First-principles data

## AlCuCoTa (P4mm), (110) facet, 6.0 Å thick
PBEsol results
electronic density of states near the Fermi level (within about 0.2 eV): 0.729 states/eV per atom

## La3Pd2CuIn3 (P-62m)
HSE06 results
electronic density of states near the Fermi level (within about 0.2 eV): 0.528 states/eV per atom